compound  symmetry  case  functional  CBM depth below vacuum [eV]
CsScS2(11-20)  No. 194  film thickness 5.7 Å  HISS  1.59